Calculated properties

Compound; Space group; Method; Result
ZrNbCu2Sn4; P4mm; r2SCAN; states at Fermi level with spin-orbit coupling 0.24 per eV per atom
LaPtZn2; Cmcm; r2SCAN; "states at Fermi level with spin-orbit coupling 0.42 per eV per atom; cohesive energy with spin-orbit coupling 3.74 eV/atom"
Ba2AgAu3Sb4; P-4m2; r2SCAN+rVV10; states at Fermi level with spin-orbit coupling 0.37 per eV per atom
Ag3Bi3MnSe8; R-3m; r2SCAN+rVV10; states at Fermi level with spin-orbit coupling 0.35 per eV per atom
HfMn2Ge2; I4/mmm; r2SCAN; states at Fermi level with spin-orbit coupling 0.43 per eV per atom
HfPt6Ag; P4/mmm; r2SCAN; states at Fermi level with spin-orbit coupling 0.88 per eV per atom
alpha-YbPdSn; -; r2SCAN; states at Fermi level with spin-orbit coupling 2.15 per eV per atom
Zr6MoIr5; Cmmm; r2SCAN; states at Fermi level with spin-orbit coupling 0.56 per eV per atom
PdSbO4; Cmmm; r2SCAN; states at Fermi level with spin-orbit coupling 0.19 per eV per atom
Cs2RbTl2Br7; I4/mmm; r2SCAN+rVV10; states at Fermi level with spin-orbit coupling 0.19 per eV per atom
La6IrAg5; Cmmm; r2SCAN; states at Fermi level with spin-orbit coupling 0.86 per eV per atom
YAuSi2; P21/m; r2SCAN; states at Fermi level with spin-orbit coupling 0.16 per eV per atom